When a (10-10)-oriented surface of Li2TeF6 (#162) (thickness t = 13.1 Å) is calculated with HSEsol, the electron affinity χ is 1.96 eV.